Simulation summary

Crystal  System  Theory  Remark  Result
Hf(CH3)3Cl + Al(CH3)3 → Hf(CH3)4 + Al(CH3)2Cl (gas-phase ligand exchange)  -  PBE0-D3(BJ)//ωB97X-D3(BJ)  not checked against measurements  reaction enthalpy at 298 K 42.0 kJ/mol
protonolysis reaction IrF6(g) + H2O2(g) → Ir(OOH)F5(g) + HF(g)  -  ωB97M-V//ωB97X-D3(BJ)  this method missed its lab check on transition metals' reaction enthalpies; spin-contaminated; strong spin-orbit coupling is left out  reaction enthalpy at 298 K -99.8 kJ/mol; Gibbs energy of reaction at 100 °C and 1 bar -96.5 kJ/mol; Gibbs energy of reaction at 200 °C and 1 bar -95.6 kJ/mol; Gibbs energy of reaction at 300 °C and 1 bar -94.8 kJ/mol; Gibbs energy of reaction at 400 °C and 1 bar -94.1 kJ/mol
gas-phase exchange reaction between Si(CH3)3N(CH3)2 and GeH4 to form SiH(CH3)3 + GeH3N(CH3)2  -  ωB97M-V//ωB97X-D3(BJ)  not checked against measurements  reaction enthalpy at 298 K 60.0 kJ/mol; Gibbs energy of reaction at 100 °C and 1 bar 52.5 kJ/mol; Gibbs energy of reaction at 200 °C and 1 bar 50.0 kJ/mol; Gibbs energy of reaction at 300 °C and 1 bar 47.4 kJ/mol; Gibbs energy of reaction at 400 °C and 1 bar 44.7 kJ/mol
the gas-phase abstraction Ru(Me-amd)2(CO)2 + OH → Ru(CH3NC(CH3)NCH2)(Me-amd)(CO)2 + H2O  Me-amd: N,N'-dimethylacetamidinate  ωB97M-V//ωB97X-D3(BJ)  this method missed its lab check on transition metals' reaction enthalpies  reaction enthalpy at 298 K -135.8 kJ/mol; Gibbs energy of reaction at 100 °C and 1 bar -135.9 kJ/mol; Gibbs energy of reaction at 200 °C and 1 bar -137.0 kJ/mol; Gibbs energy of reaction at 300 °C and 1 bar -138.3 kJ/mol; Gibbs energy of reaction at 400 °C and 1 bar -139.8 kJ/mol